DFT results

## Ge2O≡Si• center near the interface of HfO2/SiO2 with Si0.75Ge0.25(001) coherently strained to Si, 0.4 Å into the Si0.75Ge0.25 from interface 4, the lower (001) face of Si0.75Ge0.25 against SiO2, total charge 0, reaction: Si• + HF → Si-F + H
HISS results
remark: one path at one site in one model; the released atom ends up bonded, not free; an end point may not be fully relaxed; more than one step, with one saddle converged; not checked against measurements
apparent reaction barrier measured from the isolated neutral dangling bond and gaseous HF: 0.96 eV